First-principles data

compound  space group  case  method  remark  result
monoclinic Ga2O3  -  niobium substituting for gallium, 6-fold O-coordinated Ga site, mean distance 2.00 Å, total magnetic moment 0 μB for q = +2 and 1 μB for q = +1  DD-r2SCAN  the host also self-traps holes; such values missed their lab check  luminescence band width at 0 K for capture of a hole by the defect with charge +1 0.57 eV
monoclinic HfO2  P21/c  C on O's site next to Si on Hf's site, on the O site with 4 Hf neighbours at a mean 2.20 Å, net spin 1 μB at charge -1 and 0 μB at charge -2  DFT-r2SCAN  one charge is never the lowest (negative U); such values missed their lab check  free-to-bound emission linewidth at 0 K (electron capture in charge state -1) 0.50 eV
theta-Al2O3  -  fluorine substituting for oxygen, O sublattice position coordinated by 3 Al atoms, mean separation 1.79 Å, total spin magnetization 1 μB (charge state 0), 0 μB (charge state -1), metastable state of the -1 defect  HISS  one charge is never the lowest (negative U); such values missed their lab check  luminescence band width at 0 K for capture of a hole by the defect with charge -1 0.75 eV
quartz (SiO2)  P3_221, No. 154  zirconium–vacancy defect pair (Zr_Si–V_Si), spin-polarized, total moment 1 μB at charge state -1 and 0 μB at charge state -2  DD-r2SCAN  the same atoms are lower as another defect; it has rearranged away from the named sites; such values missed their lab check  free-to-bound emission linewidth at 0 K (electron capture in charge state -1) 0.71 eV; luminescence band width at 0 K for capture of a hole by the defect with charge -2 0.71 eV
GaN  -  sulfur–hydrogen defect pair (S_N–H_i), net spin moment: 1 μB for charge +1, 0 μB for charge 0, metastable defect configuration for charge +1  DFT-r2SCAN  one charge is never the lowest (negative U); the pair isn't bound at some charges; such values missed their lab check  free-to-bound emission linewidth at 0 K (electron capture in charge state +1) 0.53 eV
3C-SiC  F-43m, No. 216  scandium substituting for silicon, spin-polarized, total moment 1 μB at charge state 0 and 0 μB at charge state -1  DFT-HSE06  such values missed their lab check  free-to-bound emission linewidth at 0 K (electron capture in charge state 0) 0.41 eV
Si  -  platinum–fluorine defect pair (Pt_Si–F_i), net spin moment: 1 μB for charge 0, 0 μB for charge -1, metastable defect configuration for charge -1  HISS  such values missed their lab check  luminescence band width at 0 K for capture of a hole by the defect with charge -1 0.13 eV
cubic Y2O3  Ia-3, No. 206  germanium substituting for yttrium, 6-fold O-coordinated Y site, mean distance 2.28 Å, total magnetic moment 1 μB for q = 0 and 0 μB for q = -1  DD-r2SCAN  one charge is never the lowest (negative U); one vibration describes it poorly; the host also self-traps holes; such values missed their lab check  luminescence band width at 0 K for capture of a hole by the defect with charge -1 0.37 eV
diamond (C)  -  substitutional cadmium dopant, spin-polarized, total moment 3 μB at charge state +1 and 2 μB at charge state 0  DFT-HSE06  such values missed their lab check  free-to-bound emission linewidth at 0 K (electron capture in charge state +1) 0.20 eV; luminescence band width at 0 K for capture of a hole by the defect with charge 0 0.20 eV
A-La2O3  -  silicon substituting for lanthanum, net spin moment: 1 μB for charge 0, 0 μB for charge -1, metastable defect configuration for charge -1  HISS  one charge is never the lowest (negative U); depends on the cell's size; the host also self-traps holes; such values missed their lab check  luminescence band width at 0 K for capture of a hole by the defect with charge -1 0.43 eV
HfZrO4  Pc  vacancy of O next to a vacancy of O, on the O site with 2 Hf + 2 Zr neighbours at a mean 2.19 Å and the O site with 2 Hf + 2 Zr neighbours at a mean 2.19 Å, net spin 0 μB at charge 0 and 1 μB at charge -1, in a metastable form at charge 0  DFT-HSE06  one charge is never the lowest (negative U); the host also self-traps holes; such values missed their lab check  luminescence band width at 0 K for capture of a hole by the defect with charge -1 0.45 eV